Relaxed structures from a DFT study of Zn on Ga's site at the threading edge (a-type) dislocation in GaN (P63mc)

They can include metastable forms and reference structures, such as a clean host or a free molecule. Learned potentials proposed many of the starting structures, and made any amorphous part.

The defect in the dipole's cell (Ga339N340Zn, net moment 1 μB), relaxed in r2SCAN:
680
Lattice="27.1054 0 -0.0001 1.511 27.6512 -0.0001 0 0 10.3674" pbc="T T T"
Ga 4.122 4.735 -0.001
Ga 7.867 4.753 0
Ga 17.973 9.804 0.002
Ga 21.074 9.768 0.002
Ga 24.167 9.847 0.002
Ga 14.91 9.944 0.001
Ga 27.196 10.044 0.001
Ga 11.895 10.132 0
Ga 19.519 12.538 0.004
Ga 22.581 12.559 0.004
Ga 16.496 12.692 0.002
Ga 25.59 12.763 0.001
Ga 13.501 12.897 0
Ga 1.445 13.058 -0.001
Ga 10.527 13.126 -0.001
Ga 21.039 15.249 0
Ga 18.052 15.419 0
Ga 24.02 15.463 0
Ga 15.078 15.665 0.002
Ga 26.982 15.767 0.002
Ga 12.08 15.866 0.002
Ga 2.896 15.975 0.002
Ga 9.047 16.017 0.002
Ga 5.969 16.058 0.001
Ga 16.728 18.418 0.004
Ga 25.333 18.479 0.005
Ga 13.7 18.608 0.002
Ga 1.271 18.686 0.003
Ga 10.624 18.75 0.002
Ga 4.377 18.798 0.002
Ga 7.507 18.818 0.001
Ga 9.117 21.544 -0.001
Zn 21.031 23.7 0.011
N 17.977 9.814 1.947
N 21.078 9.776 1.946
N 24.171 9.857 1.945
N 14.907 9.957 1.948
N 11.878 10.149 1.945
N 27.211 10.056 1.943
N 3.035 10.379 1.924
N 8.943 10.422 1.924
N 5.988 10.653 1.9
N 19.526 12.554 1.939
N 22.574 12.575 1.938
N 16.505 12.707 1.943
N 25.58 12.777 1.941
N 13.51 12.919 1.945
N 1.434 13.07 1.938
N 10.534 13.139 1.938
N 4.437 13.297 1.93
N 7.526 13.318 1.93
N 21.037 15.273 1.922
N 18.053 15.429 1.935
N 24.016 15.472 1.934
N 15.088 15.688 1.946
N 26.969 15.786 1.943
N 12.09 15.884 1.944
N 2.883 15.993 1.94
N 9.058 16.034 1.941
N 5.969 16.072 1.94
N 19.595 18.089 1.913
N 22.464 18.108 1.913
N 16.706 18.441 1.945
N 25.35 18.499 1.944
N 13.691 18.624 1.945
N 1.278 18.698 1.944
N 4.38 18.803 1.945
N 7.51 18.823 1.946
N 10.625 18.759 1.946
N 18.654 21.143 1.945
N 23.402 21.164 1.944
N 15.506 21.303 1.947
N 26.565 21.345 1.946
N 19.521 1.531 1.961
N 16.19 1.589 1.964
N 22.86 1.576 1.964
N 12.816 1.747 1.963
N 26.252 1.726 1.963
N 2.561 1.911 1.965
N 9.421 1.927 1.966
N 5.995 2.088 1.972
N 17.881 4.279 1.959
N 21.165 4.264 1.958
N 24.475 4.336 1.96
N 14.584 4.373 1.96
N 0.732 4.496 1.962
N 11.241 4.537 1.963
N 4.168 4.709 1.971
N 7.818 4.728 1.972
N 19.524 7.008 1.953
N 22.734 7.029 1.953
N 16.322 7.075 1.954
N 25.957 7.145 1.954
N 13.12 7.215 1.955
N 2.094 7.362 1.952
N 9.892 7.416 1.952
N 5.211 7.798 1.95
N 6.781 7.809 1.951
N 12.321 21.448 1.952
N 2.673 21.484 1.951
N 9.115 21.538 1.952
N 5.897 21.552 1.952
N 17.52 23.875 1.972
N 24.551 23.89 1.971
N 14.136 24.062 1.961
N 27.956 24.081 1.96
N 4.199 24.223 1.959
N 10.808 24.211 1.959
N 7.507 24.269 1.959
N 19.35 26.46 1.97
N 22.715 26.46 1.97
N 15.939 26.636 1.964
N 26.142 26.635 1.963
N 2.444 26.814 1.962
N 12.553 26.815 1.962
N 5.832 26.968 1.964
N 9.179 26.969 1.965
N 21.031 23.627 2.071
Ga 17.851 0.668 2.588
Ga 21.192 0.667 2.588
Ga 14.473 0.825 2.59
Ga 24.584 0.822 2.59
Ga 0.888 1 2.592
Ga 11.085 1.004 2.591
Ga 4.308 1.172 2.589
Ga 7.681 1.173 2.589
Ga 16.216 3.436 2.59
Ga 19.52 3.376 2.59
Ga 22.831 3.42 2.59
Ga 12.881 3.588 2.591
Ga 26.186 3.563 2.591
Ga 2.484 3.751 2.595
Ga 9.499 3.77 2.595
Ga 5.995 3.967 2.596
Ga 17.908 6.119 2.592
Ga 21.135 6.103 2.592
Ga 14.684 6.216 2.591
Ga 24.375 6.174 2.591
Ga 0.53 6.331 2.59
Ga 11.449 6.378 2.59
Ga 3.819 6.532 2.591
Ga 8.175 6.554 2.592
Ga 19.519 8.843 2.595
Ga 16.4 8.913 2.595
Ga 22.651 8.864 2.595
Ga 25.759 8.978 2.596
Ga 13.323 9.058 2.595
Ga 1.701 9.187 2.596
Ga 10.291 9.248 2.596
Ga 4.611 9.555 2.589
Ga 7.378 9.572 2.588
Ga 17.977 11.642 2.596
Ga 21.058 11.6 2.596
Ga 24.134 11.684 2.596
Ga 14.944 11.799 2.594
Ga 27.153 11.896 2.593
Ga 11.946 11.999 2.592
Ga 3.008 12.199 2.592
Ga 8.973 12.242 2.591
Ga 5.988 12.409 2.591
Ga 19.508 14.362 2.596
Ga 22.579 14.382 2.596
Ga 16.497 14.537 2.593
Ga 25.584 14.605 2.592
Ga 13.524 14.767 2.592
Ga 1.437 14.9 2.592
Ga 10.53 14.971 2.592
Ga 4.446 15.101 2.594
Ga 7.507 15.122 2.593
Ga 21.037 17.044 2.592
Ga 18.05 17.236 2.593
Ga 24.021 17.278 2.593
Ga 15.132 17.534 2.594
Ga 26.935 17.622 2.594
Ga 12.117 17.722 2.592
Ga 2.859 17.816 2.593
Ga 5.951 17.893 2.592
Ga 9.053 17.859 2.592
Ga 19.829 19.848 2.576
Ga 22.229 19.867 2.575
Ga 16.984 20.271 2.586
Ga 25.079 20.322 2.587
Ga 13.865 20.458 2.586
Ga 28.216 20.523 2.587
Ga 4.305 20.631 2.588
Ga 10.694 20.591 2.588
Ga 7.504 20.653 2.589
Ga 19.197 22.943 2.6
Ga 22.868 22.961 2.6
Ga 15.77 23.131 2.585
Ga 26.31 23.167 2.585
Ga 2.56 23.315 2.587
Ga 12.435 23.283 2.587
Ga 5.864 23.386 2.588
Ga 9.145 23.374 2.588
Ga 21.031 25.531 2.59
Ga 17.605 25.717 2.584
Ga 24.466 25.729 2.584
Ga 14.207 25.898 2.588
Ga 27.884 25.914 2.589
Ga 4.167 26.064 2.589
Ga 7.506 26.113 2.588
Ga 10.837 26.054 2.588
N 17.912 6.127 4.545
N 21.129 6.114 4.545
N 14.709 6.218 4.544
N 24.35 6.182 4.544
N 0.449 6.324 4.54
N 11.533 6.366 4.541
N 3.563 6.491 4.52
N 8.437 6.512 4.521
N 19.516 8.842 4.539
N 16.403 8.906 4.539
N 22.644 8.862 4.538
N 13.341 9.043 4.537
N 25.743 8.969 4.536
N 1.663 9.168 4.531
N 10.333 9.225 4.532
N 4.539 9.54 4.501
N 7.453 9.557 4.501
N 17.968 11.631 4.535
N 21.057 11.593 4.535
N 24.141 11.673 4.534
N 14.938 11.784 4.536
N 27.158 11.882 4.533
N 11.943 11.98 4.536
N 3.004 12.194 4.523
N 8.979 12.236 4.524
N 5.989 12.373 4.511
N 19.5 14.348 4.527
N 22.589 14.369 4.526
N 16.494 14.527 4.532
N 25.59 14.597 4.53
N 13.518 14.748 4.537
N 1.444 14.89 4.532
N 10.523 14.96 4.533
N 4.452 15.084 4.528
N 7.5 15.105 4.528
N 21.039 17.013 4.505
N 18.085 17.245 4.52
N 23.989 17.289 4.519
N 15.151 17.519 4.538
N 26.919 17.611 4.536
N 12.122 17.709 4.539
N 2.854 17.807 4.536
N 9.05 17.849 4.537
N 5.948 17.886 4.536
N 20.24 19.859 4.524
N 21.82 19.871 4.523
N 17.136 20.25 4.542
N 24.931 20.304 4.541
N 13.907 20.451 4.546
N 28.175 20.521 4.545
N 4.292 20.634 4.544
N 10.704 20.59 4.545
N 7.502 20.655 4.544
N 5.863 23.4 4.549
N 9.144 23.386 4.55
N 17.845 0.702 4.556
N 21.197 0.703 4.556
N 14.469 0.853 4.554
N 24.587 0.854 4.554
N 0.888 1.03 4.556
N 11.084 1.029 4.556
N 4.313 1.205 4.56
N 7.675 1.205 4.56
N 19.519 3.397 4.552
N 22.83 3.444 4.551
N 16.216 3.456 4.552
N 12.887 3.604 4.552
N 26.179 3.586 4.552
N 2.471 3.767 4.559
N 9.512 3.781 4.559
N 5.996 4.028 4.572
N 19.196 22.941 4.58
N 22.871 22.961 4.579
N 15.778 23.13 4.555
N 26.302 23.171 4.554
N 2.557 23.33 4.551
N 12.437 23.293 4.551
N 21.032 25.59 4.578
N 17.601 25.744 4.554
N 24.47 25.76 4.554
N 14.206 25.92 4.554
N 27.884 25.941 4.553
N 4.171 26.091 4.554
N 7.505 26.134 4.553
N 10.833 26.078 4.555
Ga 4.885 7.715 5.085
Ga 7.111 7.731 5.086
Ga 16.19 1.613 5.181
Ga 19.52 1.552 5.182
Ga 22.859 1.603 5.181
Ga 12.82 1.769 5.181
Ga 26.247 1.754 5.182
Ga 2.555 1.935 5.181
Ga 9.427 1.947 5.181
Ga 5.995 2.121 5.179
Ga 17.882 4.29 5.18
Ga 21.162 4.278 5.181
Ga 14.592 4.385 5.179
Ga 24.466 4.352 5.179
Ga 0.711 4.508 5.177
Ga 11.263 4.545 5.176
Ga 4.122 4.735 5.183
Ga 7.867 4.753 5.183
Ga 19.522 7.01 5.182
Ga 22.72 7.032 5.181
Ga 16.334 7.074 5.181
Ga 25.912 7.144 5.179
Ga 13.166 7.21 5.178
Ga 1.947 7.352 5.179
Ga 10.043 7.402 5.179
Ga 17.973 9.804 5.186
Ga 21.074 9.769 5.186
Ga 24.166 9.847 5.186
Ga 14.91 9.944 5.184
Ga 27.196 10.044 5.185
Ga 11.895 10.132 5.184
Ga 3.013 10.376 5.179
Ga 8.969 10.417 5.178
Ga 5.99 10.576 5.167
Ga 19.519 12.538 5.189
Ga 22.581 12.56 5.189
Ga 16.496 12.692 5.186
Ga 25.59 12.763 5.185
Ga 13.501 12.898 5.184
Ga 1.445 13.058 5.183
Ga 10.527 13.126 5.183
Ga 4.452 13.268 5.182
Ga 7.514 13.288 5.182
Ga 21.039 15.248 5.193
Ga 18.051 15.418 5.189
Ga 24.021 15.462 5.189
Ga 15.078 15.666 5.186
Ga 26.981 15.769 5.186
Ga 12.081 15.866 5.186
Ga 2.895 15.976 5.186
Ga 9.047 16.017 5.185
Ga 5.969 16.058 5.185
Ga 19.643 18.081 5.2
Ga 22.421 18.1 5.201
Ga 16.731 18.42 5.192
Ga 25.33 18.481 5.193
Ga 13.701 18.609 5.187
Ga 1.27 18.687 5.188
Ga 10.625 18.75 5.186
Ga 4.377 18.798 5.185
Ga 7.507 18.818 5.185
Ga 18.826 21.138 5.199
Ga 23.234 21.162 5.199
Ga 15.572 21.295 5.184
Ga 26.503 21.341 5.185
Ga 2.654 21.492 5.182
Ga 9.118 21.544 5.183
Ga 12.34 21.451 5.182
Ga 5.892 21.56 5.182
Ga 21.032 23.715 5.204
Ga 17.521 23.907 5.19
Ga 24.55 23.926 5.19
Ga 14.142 24.081 5.182
Ga 27.95 24.105 5.182
Ga 4.197 24.245 5.181
Ga 10.808 24.229 5.181
Ga 7.506 24.286 5.181
Ga 19.346 26.497 5.186
Ga 22.719 26.499 5.186
Ga 15.942 26.663 5.183
Ga 26.138 26.668 5.183
Ga 2.442 26.843 5.182
Ga 12.554 26.84 5.182
Ga 5.835 26.994 5.181
Ga 9.176 26.993 5.181
N 19.521 1.53 7.147
N 16.189 1.591 7.147
N 22.861 1.577 7.146
N 12.815 1.749 7.146
N 26.253 1.728 7.146
N 2.562 1.911 7.149
N 9.421 1.927 7.149
N 17.881 4.279 7.142
N 21.165 4.264 7.142
N 24.475 4.337 7.143
N 14.584 4.374 7.143
N 0.732 4.497 7.146
N 11.241 4.538 7.146
N 19.524 7.009 7.137
N 22.734 7.03 7.137
N 16.322 7.075 7.138
N 25.957 7.145 7.138
N 13.12 7.215 7.139
N 2.094 7.362 7.135
N 9.892 7.416 7.136
N 5.212 7.798 7.134
N 6.781 7.809 7.135
N 17.977 9.816 7.131
N 21.078 9.778 7.13
N 24.171 9.858 7.129
N 14.906 9.957 7.131
N 11.878 10.148 7.129
N 27.211 10.056 7.127
N 3.035 10.379 7.107
N 8.943 10.421 7.108
N 5.988 10.653 7.084
N 19.526 12.559 7.123
N 22.573 12.58 7.123
N 16.504 12.707 7.127
N 25.581 12.776 7.124
N 13.51 12.918 7.129
N 1.435 13.069 7.121
N 10.533 13.139 7.122
N 4.437 13.296 7.113
N 7.526 13.317 7.114
N 21.037 15.291 7.111
N 18.049 15.43 7.121
N 24.021 15.473 7.119
N 15.085 15.686 7.129
N 26.973 15.784 7.126
N 12.088 15.882 7.127
N 2.885 15.992 7.124
N 9.058 16.034 7.124
N 5.969 16.071 7.124
N 19.575 18.111 7.104
N 22.486 18.129 7.104
N 16.694 18.44 7.128
N 25.363 18.497 7.127
N 13.685 18.623 7.129
N 1.284 18.697 7.128
N 4.382 18.803 7.129
N 7.51 18.823 7.129
N 10.623 18.759 7.129
N 18.589 21.145 7.116
N 23.464 21.167 7.116
N 15.492 21.3 7.134
N 26.578 21.342 7.134
N 12.316 21.449 7.135
N 2.678 21.484 7.135
N 9.114 21.538 7.136
N 5.898 21.552 7.136
N 17.499 23.889 7.147
N 24.571 23.904 7.147
N 14.131 24.064 7.142
N 27.961 24.083 7.142
N 4.2 24.224 7.142
N 10.806 24.212 7.142
N 7.507 24.27 7.142
N 15.935 26.64 7.147
N 26.146 26.639 7.147
N 2.446 26.815 7.145
N 12.551 26.816 7.146
N 5.832 26.969 7.148
N 9.179 26.969 7.148
N 5.995 2.089 7.156
N 4.169 4.709 7.154
N 7.818 4.729 7.155
N 21.031 23.639 7.176
N 19.34 26.464 7.151
N 22.725 26.464 7.151
Ga 19.911 19.939 7.696
Ga 22.145 19.955 7.695
Ga 17.848 0.671 7.779
Ga 21.194 0.669 7.779
Ga 14.471 0.828 7.775
Ga 24.586 0.825 7.775
Ga 0.889 1.001 7.775
Ga 11.084 1.005 7.775
Ga 4.308 1.172 7.773
Ga 7.68 1.174 7.773
Ga 16.216 3.437 7.775
Ga 19.52 3.376 7.775
Ga 22.832 3.421 7.775
Ga 12.88 3.589 7.775
Ga 26.187 3.565 7.775
Ga 2.484 3.751 7.779
Ga 9.498 3.77 7.778
Ga 5.995 3.967 7.779
Ga 17.908 6.12 7.776
Ga 21.135 6.104 7.776
Ga 14.685 6.216 7.775
Ga 24.375 6.175 7.775
Ga 0.53 6.332 7.774
Ga 11.449 6.378 7.774
Ga 3.82 6.532 7.775
Ga 8.175 6.554 7.776
Ga 19.519 8.845 7.779
Ga 16.401 8.914 7.779
Ga 22.651 8.865 7.779
Ga 25.759 8.979 7.779
Ga 13.323 9.058 7.779
Ga 1.702 9.186 7.78
Ga 10.291 9.248 7.779
Ga 4.611 9.554 7.773
Ga 7.378 9.572 7.772
Ga 17.978 11.645 7.779
Ga 21.058 11.603 7.779
Ga 24.133 11.687 7.779
Ga 14.944 11.798 7.778
Ga 27.154 11.895 7.776
Ga 11.945 11.998 7.776
Ga 3.008 12.198 7.775
Ga 8.973 12.242 7.775
Ga 5.988 12.408 7.775
Ga 19.51 14.372 7.778
Ga 22.577 14.393 7.778
Ga 16.497 14.537 7.777
Ga 25.585 14.605 7.776
Ga 13.523 14.766 7.776
Ga 1.439 14.899 7.776
Ga 10.529 14.971 7.776
Ga 4.447 15.1 7.777
Ga 7.507 15.121 7.777
Ga 21.037 17.084 7.766
Ga 18.053 17.247 7.775
Ga 24.019 17.288 7.775
Ga 15.128 17.532 7.777
Ga 26.94 17.62 7.778
Ga 12.114 17.72 7.776
Ga 2.862 17.815 7.777
Ga 5.952 17.893 7.776
Ga 9.052 17.858 7.776
Ga 16.98 20.265 7.779
Ga 25.084 20.316 7.779
Ga 13.858 20.457 7.77
Ga 28.223 20.522 7.771
Ga 4.307 20.631 7.772
Ga 10.692 20.591 7.772
Ga 7.504 20.653 7.773
Ga 19.144 22.924 7.798
Ga 22.92 22.943 7.797
Ga 15.758 23.127 7.771
Ga 26.321 23.164 7.771
Ga 2.564 23.315 7.771
Ga 12.432 23.283 7.77
Ga 5.865 23.387 7.772
Ga 9.144 23.374 7.771
Ga 21.031 25.551 7.797
Ga 17.598 25.722 7.778
Ga 24.473 25.734 7.779
Ga 14.205 25.9 7.773
Ga 27.886 25.915 7.774
Ga 4.168 26.065 7.772
Ga 7.506 26.113 7.772
Ga 10.837 26.054 7.772
N 17.836 0.712 9.743
N 21.206 0.713 9.743
N 14.467 0.854 9.739
N 24.589 0.856 9.738
N 0.889 1.031 9.739
N 11.083 1.03 9.739
N 4.314 1.206 9.744
N 7.675 1.205 9.744
N 19.519 3.4 9.735
N 22.833 3.447 9.735
N 16.214 3.46 9.735
N 12.887 3.605 9.736
N 26.18 3.586 9.736
N 2.472 3.767 9.743
N 9.511 3.782 9.743
N 17.911 6.128 9.729
N 21.129 6.114 9.729
N 14.708 6.219 9.727
N 24.351 6.183 9.727
N 0.45 6.324 9.724
N 11.533 6.366 9.724
N 3.563 6.492 9.704
N 8.437 6.512 9.705
N 19.516 8.842 9.723
N 16.402 8.906 9.722
N 22.645 8.862 9.722
N 13.34 9.044 9.721
N 25.743 8.969 9.719
N 1.663 9.168 9.715
N 10.333 9.225 9.716
N 4.539 9.54 9.685
N 7.453 9.557 9.685
N 17.968 11.63 9.718
N 21.057 11.592 9.718
N 24.142 11.672 9.717
N 14.938 11.783 9.72
N 27.159 11.882 9.717
N 11.942 11.979 9.72
N 3.004 12.194 9.707
N 8.979 12.236 9.708
N 5.989 12.373 9.695
N 19.5 14.346 9.709
N 22.589 14.367 9.709
N 16.494 14.527 9.717
N 25.591 14.596 9.715
N 13.517 14.747 9.721
N 1.445 14.889 9.715
N 10.523 14.959 9.717
N 4.453 15.084 9.712
N 7.5 15.105 9.712
N 21.039 17.011 9.683
N 18.084 17.244 9.707
N 23.991 17.287 9.707
N 15.147 17.515 9.723
N 26.922 17.607 9.721
N 12.12 17.709 9.723
N 2.856 17.806 9.72
N 9.049 17.849 9.721
N 5.949 17.886 9.72
N 20.244 19.861 9.745
N 21.816 19.873 9.745
N 17.124 20.239 9.738
N 24.943 20.293 9.737
N 13.902 20.449 9.731
N 28.18 20.519 9.73
N 4.294 20.634 9.728
N 10.702 20.59 9.729
N 7.502 20.655 9.728
N 19.108 22.917 9.734
N 22.959 22.94 9.733
N 15.757 23.132 9.739
N 26.322 23.173 9.738
N 2.562 23.331 9.734
N 12.431 23.294 9.735
N 5.864 23.401 9.733
N 9.143 23.386 9.733
N 17.599 25.744 9.745
N 21.032 25.654 9.733
N 24.473 25.76 9.744
N 14.203 25.922 9.738
N 27.887 25.942 9.738
N 4.172 26.092 9.738
N 7.505 26.134 9.737
N 10.832 26.078 9.739
N 5.996 4.028 9.755
Ga 4.885 7.715 10.268
Ga 7.111 7.731 10.27
Ga 16.188 1.615 10.365
Ga 19.521 1.55 10.362
Ga 22.86 1.605 10.365
Ga 12.82 1.769 10.365
Ga 26.248 1.754 10.365
Ga 2.556 1.935 10.365
Ga 9.427 1.947 10.365
Ga 5.995 2.122 10.362
Ga 17.881 4.29 10.364
Ga 21.163 4.278 10.364
Ga 14.591 4.386 10.362
Ga 24.467 4.353 10.363
Ga 0.712 4.508 10.36
Ga 11.263 4.545 10.36
Ga 19.522 7.01 10.365
Ga 22.72 7.032 10.365
Ga 16.333 7.074 10.364
Ga 25.912 7.145 10.363
Ga 13.166 7.211 10.362
Ga 1.947 7.352 10.363
Ga 10.042 7.402 10.363
Ga 3.013 10.376 10.363
Ga 8.969 10.417 10.362
Ga 5.99 10.576 10.351
Ga 4.452 13.267 10.366
Ga 7.514 13.288 10.366
Ga 19.647 18.097 10.353
Ga 22.417 18.115 10.353
Ga 18.839 21.133 10.361
Ga 23.219 21.157 10.36
Ga 15.571 21.294 10.359
Ga 26.503 21.341 10.36
Ga 2.655 21.492 10.365
Ga 12.338 21.451 10.365
Ga 5.892 21.56 10.366
Ga 17.52 23.891 10.363
Ga 24.551 23.911 10.363
Ga 14.137 24.081 10.365
Ga 27.955 24.104 10.365
Ga 4.199 24.245 10.365
Ga 10.806 24.229 10.365
Ga 7.506 24.286 10.365
Ga 19.364 26.491 10.359
Ga 22.7 26.493 10.359
Ga 15.945 26.662 10.366
Ga 26.135 26.666 10.366
Ga 2.442 26.844 10.366
Ga 12.554 26.84 10.366
Ga 5.835 26.994 10.364
Ga 9.176 26.993 10.364
